Simulation summary

Compound; Symmetry; Case; Method; Remark; Result
cubic zinc-blende AlN with 41.7% of the cations substituted by Lu; -; zero external stress, random alloy modelled by one Al₂₈Lu₂₀N₄₈ SQS; r2SCAN meta-GGA; not checked against measurements; lattice parameter a 4.674 Å
w-AlN; -; (0001) film, ε_xx = ε_yy = -3%; DFT-LDA; not checked against measurements; "lattice parameter a 2.996 Å; lattice constant c 5.028 Å"
wz-AlN:Mg,Ta with 16.7% Mg and 8.33% Ta as percentages of all cation sites; -; (0001) layer biaxially strained by -3%, one Al₃₆Mg₈Ta₄N₄₈ quasirandom cell, no configurational averaging; r2SCAN meta-GGA; not checked against measurements; "lattice parameter a 3.088 Å; lattice constant c 5.140 Å"
Ta₂C (tantalum hemicarbide); P3̄m1, #164; -; r2SCAN meta-GGA; -; "lattice parameter a 3.113 Å; lattice parameter c 4.946 Å"
Mg-substituted wurtzite AlN, 18.8% on cation sites, with 6.25% of N sites vacant to compensate; -; zero external stress, random alloy modelled by one Al₃₉Mg₉N₄₅ SQS; DFT (PBEsol); not checked against measurements; "lattice parameter a 3.186 Å; lattice constant c 5.007 Å"
Al₀.₆₇Sc₀.₃₃N:Ga (16.7 cat%), layered hexagonal structure with the layers fixed flat; -; wz (0001) in-plane lattice, ε_∥ = +1%, 1 SQS, Al₂₄Sc₁₆Ga₈N₄₈; r2SCAN+rVV10; not checked against measurements; "lattice parameter a 3.302 Å; lattice constant c 4.521 Å"
Al₀.₇₅Sc₀.₂₅N:Gd (2.08 cat%), layered hexagonal structure with the layers fixed flat; -; zero external stress, random alloy modelled by one Al₃₅Sc₁₂GdN₄₈ SQS; r2SCAN+rVV10; not checked against measurements; "lattice parameter a 3.411 Å; lattice constant c 4.274 Å"
layered hexagonal GaN co-doped with 16.7 cat% Mg and 8.33 cat% Nb, held flat; -; zero external stress, random alloy modelled by one Ga₃₆Mg₈Nb₄N₄₈ SQS; r2SCAN+rVV10; not checked against measurements; "lattice parameter a 3.381 Å; lattice constant c 4.560 Å"
rock salt Al0.67Sc0.33N with In on 16.7% of the cation sites; -; stress-free, one quasi-random Al24Sc16In8N48 cell; r2SCAN+rVV10; not checked against measurements; lattice parameter a 4.323 Å
layer-ordered wurtzite AlN with dopants filling adjoining basal planes in succession (Mg on 25% and Zr on 25% of all cation sites); -; no applied stress or strain, modeled with an Al₂₄Mg₁₂Zr₁₂N₄₈ cell; DFT-LDA; not checked against measurements; "lattice parameter a 3.250 Å; lattice constant c 5.204 Å"
polar orthorhombic (Pca21) ZrO2 with Gd on 12.5% of the cation sites and compensating vacancies on 3.12% of the O sites; -; stress-free, one quasi-random Zr28Gd4O62 cell; HSE06 hybrid DFT; "not checked against measurements; a more distorted form of the stress-free polar phase is lower"; "lattice parameter a 5.294 Å; unit-cell dimension along the b axis 5.108 Å; lattice constant c 5.164 Å"
polar orthorhombic (Pca21) HfO2 with Sc on 6.25% of the cation sites and compensating vacancies on 1.56% of the O sites; -; (111) film at -1% biaxial strain, one quasi-random Hf30Sc2O63 cell; r2SCAN meta-GGA; not checked against measurements; "lattice parameter a 5.212 Å; unit-cell dimension along the b axis 5.008 Å; lattice constant c 5.063 Å"
polar orthorhombic ZrO₂ with Ge substituting for 6.25% of the cations; -; (001) layer biaxially strained by 0%, one Zr₃₀Ge₂O₆₄ quasirandom cell, no configurational averaging; DFT (PBEsol); not checked against measurements; "lattice parameter a 5.279 Å; unit-cell dimension along the b axis 5.033 Å; lattice constant c 5.058 Å"
Al₀.₇₅Sc₀.₂₅N:Ga (8.33 cat%), layered hexagonal structure with the layers fixed flat; -; wz (0001) in-plane lattice, ε_∥ = -1%, 1 SQS, Al₃₂Sc₁₂Ga₄N₄₈; DFT-LDA; not checked against measurements; "lattice parameter a 3.172 Å; lattice constant c 4.490 Å"
wz-GaN:Ca,Zr with 8.33% Ca and 8.33% Zr as percentages of all cation sites; -; (0001) layer biaxially strained by +2%, one Ga₄₀Ca₄Zr₄N₄₈ quasirandom cell, no configurational averaging; DFT (PBEsol); not checked against measurements; "lattice parameter a 3.335 Å; lattice constant c 5.154 Å"
(001)-oriented TiO₂/ZrO₂ superlattice in the rutile structure; -; 3 and 1 cation planes in turn, stress-free, space group Imma, the ideal rutile cell's axes a ≤ b; DFT-LDA; not checked against measurements; "lattice parameter a 4.625 Å; length of lattice vector b 4.625 Å; lattice parameter c 3.007 Å; formula unit volume V_fu 32.16 Å3; largest deviation of α, β or γ from 90° 1.2 °"